compound  symmetry  theory  density [g/cm³]  mean distance to the nearest neighbour [Å]  lattice constant a [Å]  shortest distance from Hf to another atom [Å]
cubic NaLaHf₂O₆  Fm3̄m  GGA-PBE  7.373  2.223  8.213  2.053